First-principles data

Crystal  Theory  Result
As hopping along Ge(for Si²⁺)-NH(for O)-Si⁴⁺ at a Si(001)/SiO2 interface, model A (across 22: Si-O-Si 148°)  DFT-HSE06  E_final − E_initial for the jump 1.16 eV
Na hopping along Si²⁺-O-Si⁴⁺ at a Si(001)/SiO2 interface, model A (across 15: Si-O-Si 142°) with charge +1  HSE06 (CP2K, on relaxed structures, arrangements: 3)  E_final − E_initial for the jump 1.14 eV
O–Si⁴⁺–O hop of Sb around site 105 (∠Si–O–Si = 144° and 167°) in a-SiO2 with one V_O  r2SCAN (CP2K, relaxed, mesh: 1, repeats: 2x2x1, spin orbit: False)  E_final − E_initial for the jump 0.510 eV
S migration path Sn(on Si1+)-Se(on O)-Ge(on Si4+) (SiO2/Si(111) interface, model C, across #20, Si-O-Si 135 deg)  DFT-HSE06  E_final − E_initial for the jump -0.130 eV; hopping barrier 0.26 eV
B jump along Si(0)-Si(2+)-O in model A of the SiO2/Si(001) interface (entry 34, with Si-Si bond length 2.38 Å and Si-O-Si bond angle 142°)  HSE06 (CP2K, on relaxed structures, arrangements: 3)  E_final − E_initial for the jump -0.480 eV
oxygen diffusion step along O–V–CH2, with Si(IV) replaced by vanadium and one O by CH2, in non-crystalline SiO2 with a vacant oxygen site (around site no. 63, where the Si–O–Si angles are 127° and 147°)  PET-MAD (a learned potential)  E_final − E_initial for the jump -3.59 eV; hopping barrier 0.16 eV
Si jump Si³⁺ → Ge → Si⁴⁺ with germanium in place of the bridging oxygen in Si(001)/SiO2 interface model A (across no. 2, Si-O-Si bond angle of 124°)  r2SCAN (CP2K, on a learned potential's structure)  E_final − E_initial for the jump 1.20 eV
Pb hopping along Si¹⁺-O-Si⁴⁺ at a Si(110)/SiO2 interface, model A (across 8: Si-O-Si 135°)  DFT-HSE06  E_final − E_initial for the jump 1.19 eV
silicon diffusion via Si⁰-Si²⁺-O at the +3.2% strained SiO2/Si(001) interface (model A, entry 3, Si-Si bond length 2.40 Å, Si-O-Si bond angle 126°)  DFT-HSE06  E_final − E_initial for the jump 0.05 eV
P hopping along Si⁰-Si¹⁺-O at a rough Si(001)/SiO2 interface (entry 29: Si-Si 2.36 Å, Si-O-Si 144°)  HSE06 (CP2K, on relaxed structures, arrangements: 3)  E_final − E_initial for the jump -0.170 eV
arsenic diffusing across Si³⁺–O–Si⁴⁺ bridge 4 (∠Si–O–Si = 119°) in amorphous SiO2 containing an oxygen vacancy and carrying a net charge of +1  r2SCAN (VASP, relaxed, arrangements: 3, force limit: 0.01)  E_final − E_initial for the jump 0.480 eV
O hop at Si(001)/SiO2 (interface model A, path O–Si⁴⁺–O around site 12, θ(Si–O–Si) = 136°, 139°)  HSE06 (VASP, on relaxed structures)  E_final − E_initial for the jump 0.640 eV
B hopping along Si⁰-Si³⁺-S(for O) at a Si(110)/SiO2 interface, model F (entry 1: Si-Si 2.39 Å, Si-O-Si 120°) at -3.0% strain with charge +1  r2SCAN (VASP, on a learned potential's structure)  E_final − E_initial for the jump 0.02 eV
Ge hopping along Si⁰-Si²⁺-NH(for O) at a Si(001)/SiO2 interface, model A (entry 19: Si-Si 2.35 Å, Si-O-Si 139°)  DFT-HSE06  E_final − E_initial for the jump -0.200 eV
C migration along the Si⁰-Si³⁺-O path at the Si(110)/SiO2 interface (model H, entry 38, Si-Si bond length 2.33 Å, Si-O-Si angle 137°)  HSE06 (VASP, on relaxed structures, arrangements: 3)  E_final − E_initial for the jump 3.95 eV
oxygen diffusion step along Si³⁺-AlH-Ge, with AlH in place of the bridging oxygen and germanium in place of the other Si³⁺, at the model D interface between (110) silicon and SiO2 (crossing 22, Si-O-Si bond angle of 145°)  DFT-HSE06  E_final − E_initial for the jump 1.49 eV
germanium atom moving along the Si⁰–Si³⁺–O pathway in model A of the interface between (110) silicon and SiO2 (entry 8, with Si–Si distance 2.34 Å and Si–O–Si angle 134°)  DFT-HSE06  E_final − E_initial for the jump -0.330 eV
Pb hopping along Si⁰-Ge(for Si²⁺)-O at a Si(001)/SiO2 interface, model A (entry 3: Si-Si 2.40 Å, Si-O-Si 126°) at +2.5% strain  HSE06 (CP2K, on a learned potential's structure, mesh: 2)  E_final − E_initial for the jump -4.51 eV
B hopping along Si³⁺-NH(for O)-Si⁴⁺ at a Si(110)/SiO2 interface, model E (across 2: Si-O-Si 121°) with charge +1  HSE06 (VASP, on relaxed structures, arrangements: 3)  E_final − E_initial for the jump -0.210 eV
Si migration along the O–Si⁴⁺–NH path (NH substituting for O) at the Si(001)/SiO2 interface (model A, around site 19, Si–O–Si angles of 144° and 155°)  r2SCAN (VASP, relaxed, arrangements: 3)  E_final − E_initial for the jump 0.750 eV
Si diffusion across the Si³⁺-O-Si⁴⁺ bridge with its Si³⁺ replaced by N at the SiO2/Si(110) interface (model A, site 1, Si-O-Si bond angle 125°, strain -0.1%)  DFT-HSE06  E_final − E_initial for the jump 4.14 eV; hopping barrier 4.14 eV
Ga migration along Si⁴⁺-O-Si⁴⁺ in amorphous SiO2 containing an oxygen vacancy (across site 47, Si-O-Si angle 167°)  HSE06 (VASP, on relaxed structures, arrangements: 3)  E_final − E_initial for the jump -0.130 eV
O–Si⁴⁺–O migration pathway of hydrogen around site 14 at the interface between Si(001) and SiO2 (model A, Si–O–Si angles of 140° and 130°)  DFT-HSE06  E_final − E_initial for the jump 0.270 eV
S hopping along Si¹⁺-O-Si²⁺ at a Si(001)/SiO2 interface, model A (across 13: Si-O-Si 141°)  HSE06 (CP2K, on relaxed structures)  E_final − E_initial for the jump 0.350 eV
C hopping along O-Hf(for Si⁴⁺)-NH(for O) at a Si(110)/SiO2 interface, model A (around 8: Si-O-Si 129° and 153°)  r2SCAN (VASP, relaxed, arrangements: 3)  E_final − E_initial for the jump -2.10 eV
O-to-O hopping of nitrogen across Si⁴⁺ in glassy SiO2 (model A, around site 78, ∠SiOSi = 137° and 132°)  DFT-HSE06  E_final − E_initial for the jump -0.540 eV
Si hopping along CH2(for O)-Si⁴⁺-O at a Si(001)/SiO2 interface, model B (around 19: Si-O-Si 145° and 144°)  HSE06 (VASP, on relaxed structures, arrangements: 3)  E_final − E_initial for the jump 1.93 eV
palladium atom migrating along Si(III)-Si(III)-O at the interface of (001)-oriented silicon with SiO2 (model B, entry no. 1, Si-Si distance of 2.26 Å and Si-O-Si angle of 123 degrees) at a strain of +1.4 percent  DFT-HSE06  E_final − E_initial for the jump 1.24 eV; hopping barrier 1.25 eV
bismuth atom moving along the Si⁰–Si³⁺–O pathway in model A of the interface between (001) silicon and SiO2 (entry 1, with Si–Si distance 2.39 Å and Si–O–Si angle 118°)  DFT-HSE06  E_final − E_initial for the jump 0.360 eV; hopping barrier 1.01 eV
selenium migrating along Si⁰-Si²⁺-O (entry 21, with 2.35 Å Si-Si bond and 142° Si-O-Si angle) at the model B interface between (001) silicon and SiO2 at a strain of -1.5%  DFT-HSE06  E_final − E_initial for the jump 2.75 eV; hopping barrier 3.61 eV
P hopping along O-Si⁴⁺-CH2(for O) at a Si(111)/SiO2 interface, model A (around 36: Si-O-Si 159° and 132°)  r2SCAN (VASP, relaxed, arrangements: 3)  E_final − E_initial for the jump -0.06 eV
Ge hopping along O-Sn(for Si⁴⁺)-O at a Si(110)/SiO2 interface, model B (around 9: Si-O-Si 130° and 122°)  DFT-HSE06  E_final − E_initial for the jump 0.350 eV